DFT results

| Compound | System | Method | Remark | Core-level C 1s binding-energy shift (relative to C bonded to H, O and 2 C in gaseous iPrOH) [eV] | Initial-state part of the C 1s shift (relative to C bonded to H, O and 2 C in gaseous iPrOH) [eV] | Final-state (screening) part of the C 1s shift (relative to C bonded to H, O and 2 C in gaseous iPrOH) [eV] |
|---|---|---|---|---|---|---|
| surface of dried amorphous SiO2, with exposed Si atoms under strain and 1.4 free OH per square nanometre | C atom (bonded to H, O and 2 C) of intact adsorbed iPrOH, adsorption density 0.69 nm⁻² | r2SCAN ΔSCF on r2SCAN+rVV10 geometries | not checked against measurements; one small patch, and a learned potential made the glass; the surface is metastable, as it has a lower form; at best metastable, as a reacted form is lower | 1.37 | 2.18 | -0.81 |